First-principles data

Crystal  Space group  Method  Mean Bader basin volume (Zn) [Å³]  Mean Bader basin volume (In) [Å³]  Mean Bader basin volume (Te) [Å³]  Mean Bader basin volume (Se) [Å³]
ZnIn2Te3Se  P1  r2SCAN+rVV10  16.6  23.5  41.4  34.8